Compound, System, Functional, Remark, Result
antiparallel bilayer of GaSe-type AlS on H-MoTe2 in AbA BaaB stacking, "sites lettered from the bottom, anions in capitals, strained to a common lattice", rev-vdW-DF2, not checked against measurements, potential step ΔV (upper minus lower vacuum) 40.5 mV; wavenumber of the rigid-layer shear mode 18.3 cm^-1; rigid-layer breathing mode frequency 34.2 cm^-1
bilayer of WSSe (Se-W-S from the bottom) on MoSSe (Se-Mo-S from the bottom) in AbA BcB stacking, "sites lettered from the bottom, anions in capitals, strained to a common lattice", HSE06-D3(BJ) on r2SCAN+rVV10 geometries, not checked against measurements, potential step ΔV (upper minus lower vacuum) -1488.2 mV
a parallel bilayer of CdBr2 on InSe in AbbA AbC stacking, "sites lettered from the bottom, anions in capitals, strained to a common lattice", optB86b-vdW, not checked against measurements, potential step ΔV (upper minus lower vacuum) 23.4 mV
antiparallel bilayer of CdI2-type PbCl2 on InSe in AbbA BaC stacking, "sites lettered from the bottom, anions in capitals, strained to a common lattice", optB86b-vdW, not checked against measurements, potential step ΔV (upper minus lower vacuum) 47.4 mV; wavenumber of the rigid-layer shear mode 13.4 cm^-1; rigid-layer breathing mode frequency 24.6 cm^-1
bilayer of H-MoSTe (Te-Mo-S from the bottom) on WSe2 in AbA AbA stacking, "sites lettered from the bottom, anions in capitals, strained to a common lattice", optB86b-vdW, not checked against measurements, potential step ΔV (upper minus lower vacuum) -1396.7 mV
MoS2(bottom)/WS2(middle)/MoS2(top) trilayer in AbA CaC AbA registry, "sites lettered from the bottom, anions in capitals, strained to a common lattice", HSE06-D3(BJ) on r2SCAN+rVV10 geometries, not checked against measurements, potential step ΔV (upper minus lower vacuum) 0.0 mV; 2D electric polarization along the upward surface normal 0.000 pC/m
antiparallel bilayer of ZrS2 on GaSe midway between AbbA BaC and AbbA CbA stacking, "sites lettered from the bottom, anions in capitals, strained to a common lattice", optB86b-vdW, not checked against measurements, potential step ΔV (upper minus lower vacuum) -89.4 mV
MoSe2 (bottom)/MoSSe (top) bilayer with stacking sequence AbA BcB and Se-Mo-S planes in ascending order, "sites lettered from the bottom, anions in capitals, strained to a common lattice", optB86b-vdW, not checked against measurements, potential step ΔV (upper minus lower vacuum) -789.0 mV; wavenumber of the rigid-layer shear mode 17.9 cm^-1; rigid-layer breathing mode frequency 30.3 cm^-1
untwisted double-layer WSe2 with staggered AbA BcB stacking order, "at -1% biaxial strain, sites lettered from the bottom, anions in capitals", HSE06-D3(BJ) on r2SCAN+rVV10 geometries, not checked against measurements, potential step ΔV (upper minus lower vacuum) -40.5 mV
bilayer of H-WSTe (S-W-Te from the bottom) on WSe2 midway between AbA BcB and AbA CaC stacking, "sites lettered from the bottom, anions in capitals, strained to a common lattice", rev-vdW-DF2, not checked against measurements, potential step ΔV (upper minus lower vacuum) 1341.0 mV
5-layer stack of MoS2 in AbA CaC AbA BcB CaC stacking, "sites lettered from the bottom, anions in capitals", HSE06-D3(BJ) on r2SCAN+rVV10 geometries, not checked against measurements, potential step ΔV (upper minus lower vacuum) -103.3 mV; 2D electric polarization along the upward surface normal -0.915 pC/m
"bilayer ZrSe2 (antiparallel, AbC AcB stacking)", "sites lettered from the bottom, anions in capitals", rev-vdW-DF2, not checked against measurements, potential step ΔV (upper minus lower vacuum) 89.3 mV; wavenumber of the rigid-layer shear mode 13.5 cm^-1; rigid-layer breathing mode frequency 32.3 cm^-1; average electrostatic potential at the top-layer atoms relative to the bottom-layer atoms 76.2 mV
4-layer stack of InSe in AbbA BccB CbbC BccB stacking, "sites lettered from the bottom, anions in capitals", HSE06-D3(BJ) on r2SCAN+rVV10 geometries, not checked against measurements, potential step ΔV (upper minus lower vacuum) 0.1 mV; 2D electric polarization along the upward surface normal 0.001 pC/m
stack of two α-In2Se3-type Ga2Se3 quintuple layers in the AbBcA BaCcB configuration with their tetrahedrally coordinated sides at the outer surfaces, "sites lettered from the bottom, anions in capitals", rev-vdW-DF2, not checked against measurements, potential step ΔV (upper minus lower vacuum) 54.2 mV; wavenumber of the rigid-layer shear mode 13.2 cm^-1; rigid-layer breathing mode frequency 22.8 cm^-1; average electrostatic potential at the top-layer atoms relative to the bottom-layer atoms 51.6 mV
a bilayer of MoSSe (S-Mo-Se from the bottom) on WSe2 in AbA BaB stacking, "sites lettered from the bottom, anions in capitals, strained to a common lattice", HSE06-D3(BJ) on r2SCAN+rVV10 geometries, not checked against measurements, potential step ΔV (upper minus lower vacuum) 693.2 mV
"bilayer SnS2 (antiparallel, AbC AcB stacking)", "under a vertical pressure of 4 GPa, sites lettered from the bottom, anions in capitals", optB86b-vdW, not checked against measurements, potential step ΔV (upper minus lower vacuum) 58.1 mV; wavenumber of the rigid-layer shear mode 34.5 cm^-1; rigid-layer breathing mode frequency 55.8 cm^-1; average electrostatic potential at the top-layer atoms relative to the bottom-layer atoms 58.0 mV
"bilayer PtS2 (antiparallel, AbC AcB stacking)", "at +4% biaxial strain, sites lettered from the bottom, anions in capitals", rev-vdW-DF2, not checked against measurements, potential step ΔV (upper minus lower vacuum) 99.7 mV; wavenumber of the rigid-layer shear mode 20.7 cm^-1; rigid-layer breathing mode frequency 33.4 cm^-1; average electrostatic potential at the top-layer atoms relative to the bottom-layer atoms 91.1 mV
4-layer stack of BN in Ab Bc Cb Bc stacking, "sites lettered from the bottom, anions in capitals", HSE06-D3(BJ) on r2SCAN+rVV10 geometries, not checked against measurements, potential step ΔV (upper minus lower vacuum) 113.6 mV; 2D electric polarization along the upward surface normal 1.006 pC/m
bilayer van der Waals heterostructure of SnSe2 on GaSe in the antiparallel AbbA AcB configuration, "sites lettered from the bottom, anions in capitals, strained to a common lattice", HSE06-D3(BJ) on r2SCAN+rVV10 geometries, not checked against measurements, potential step ΔV (upper minus lower vacuum) -24.2 mV
untwisted double-layer WS2 with staggered AbA BcB stacking order, "under a vertical pressure of 4 GPa, sites lettered from the bottom, anions in capitals", optB86b-vdW, not checked against measurements, potential step ΔV (upper minus lower vacuum) -110.2 mV; wavenumber of the rigid-layer shear mode 27.0 cm^-1; rigid-layer breathing mode frequency 46.7 cm^-1; energy difference between the two topmost valence bands at K 129 meV; average electrostatic potential at the top-layer atoms relative to the bottom-layer atoms -108.3 mV
antiparallel bilayer of PtSe2 on HfSe2 in AbC CbA stacking, "sites lettered from the bottom, anions in capitals, strained to a common lattice", rev-vdW-DF2, not checked against measurements, potential step ΔV (upper minus lower vacuum) 124.7 mV
untwisted double-layer MoSe2 with staggered AbA BcB stacking order, "sites lettered from the bottom, anions in capitals", rev-vdW-DF2 in Quantum ESPRESSO on VASP's geometries, not checked against measurements, potential step ΔV (upper minus lower vacuum) -51.7 mV
antiparallel bilayer of CdI2-type ZnCl2 on H-MoTe2 in AbA AcB stacking, "sites lettered from the bottom, anions in capitals, strained to a common lattice", rev-vdW-DF2, not checked against measurements, potential step ΔV (upper minus lower vacuum) 78.6 mV